First-principles data

regular C-C bond with added 2 H near the interface of SiO2 on the polar faces of 4H-SiC (model 4), 1.1 Å from the SiO2/4H-SiC(0001) Si-face interface (interface 1), on the 4H-SiC side by HISS (remark: one site in one model; a metastable level in HSE06; the passivant doesn't stay bonded at the defect; the defect moves or rebonds away from this site; the same calculation in HSE06 missed its lab check) => Et − Ev (+4/+3), 4H-SiC 0.40 eV
near-interface oxygen vacancy at Al2O3/4H-SiC(0001), amorphous Al2O3 on 4H-SiC(000-1) (C face), interface no. 2, 1.8 Å from the interface into the Al2O3, site with 3 Al nearest neighbours by TASK (remark: one site in one model; the glass itself may hold the carrier; includes a wider rearrangement of the stack; not converged with the cell's size; a lower structure may be missing; the same calculation in HSE06 missed its lab check) => Et − Ev (+2/+1), 4H-SiC 0.54 eV